DFT results

Within transition-state theory on rev-vdW-DF2//r²SCAN+rVV10 (no better than guessing on published processes), the initial uptake of tricarbonyl(trimethylenemethane)ruthenium after the inhibitor aniline (100 Pa; a layer with a one-molecule gap in each cell wherever it stays) on bare NiSi(010), in the setting Pnma, whose b is the shortest axis versus amorphous SiO2 with 4.1 OH per nm² (precursor at 10 Pa) (remark: this method missed its lab check on sticking probabilities; first steps on ideal surfaces, not a film's selectivity; one patch of a glass that a learned potential made; the reference surface relaxed to a lower form; the slab has a lower form; this approach missed its lab check on selectivity; uptake on NiSi(010) is rough) is found to have a log₁₀ of the uptake-rate ratio of NiSi(010) to SiO₂ at 150 °C of -0.5.